Calculated properties

Task: estimate the r²SCAN+rVV10 result for Fe₂CuLiSe₄ (space group Pc, #7).
Answer: largest local moment 3.44 Bohr magnetons, magnetic polarization J 0.00 T and FM stabilisation energy against the most favourable competing order -434 meV per magnetic atom

Task: estimate the r²SCAN result for Zn₂V₃LiB₄ (space group Pmmm, #47).
Answer: shear modulus of elasticity 122 GPa and Young's modulus E 278 GPa

Q: What does r²SCAN give for delta-TiH2 (space group Fm-3m) (remark: the magnetic order is undecided)?
A: The net spin moment is 0.1 Bohr magnetons per atom.

Q: What does r²SCAN+rVV10 give for CoTiO₅H₃ (space group P1, #1)?
A: The mass density is 3.69 g cm⁻³, the energy above the convex hull of competing phases is 60 meV/atom and the cohesive energy (E_coh) is 4.91 eV/atom.

Task: estimate the HSE result for AuAgF₆ (space group R3̄, #148).
Answer: calculated E_g (direct) 1.73 eV

Q: What does r²SCAN give for Na3Sr3VAs4 (space group P63mc)?
A: The heat of formation is -1.0 eV/atom.

Task: estimate the r²SCAN result for WIn₂O₄ (space group P3̄m1, #164).
Answer: heat of formation -1.6 eV/atom

Q: What does r²SCAN+U give for SrYFeO4 (space group Pmma)?
A: The net spin moment is 0.0 Bohr magnetons per atom.